DFT results

With LAK on r²SCAN geometries, we obtain for the 6 Ga atoms in amorphous In-Ga-Zn oxide (In:Ga:Zn = 10:1:1) (defect-free, quenched sample 5) (remark: such values missed their lab check; a learned potential made the glass) a mean size of the quadrupole coupling C_Q of ⁷¹Ga (over all) of 16.3 MHz and a mean size of the quadrupole coupling C_Q of ⁷¹Ga (over the 5 bonded to 4 O) of 16.1 MHz.
With r²SCAN with semicore states, we obtain for the 8 Ga atoms in amorphous In-Ga-Zn oxide (In:Ga:Zn = 5:1:3) (defect-free, quenched sample 5) (remark: such values missed their lab check; a learned potential made the glass) a mean size of the quadrupole coupling C_Q of ⁷¹Ga (over all) of 12.4 MHz and a mean size of the quadrupole coupling C_Q of ⁷¹Ga (over the 7 bonded to 4 O) of 12.5 MHz.
With LAK on r²SCAN geometries, we obtain for the 6 Ga atoms in amorphous InGaZnO_x (In/Ga/Zn molar ratio 5/1/6) (defect-free, melt-quenched sample 7) (remark: such values missed their lab check; a learned potential made the glass) a mean size of the quadrupole coupling C_Q of ⁷¹Ga (over all) of 12.6 MHz.
Calculations on Ga$_{2}$O$_{3}$ in the amorphous phase (non-defective) with HSE06 on r²SCAN geometries (remark: such values missed their lab check; a learned potential made the glass) yield a mean size of the quadrupole coupling C_Q of ⁷¹Ga (highest of 8 quenched samples) of 17.8 MHz and a scatter (1σ) of the mean size of the quadrupole coupling C_Q of ⁷¹Ga (over 8 quenched samples) of 0.5 MHz.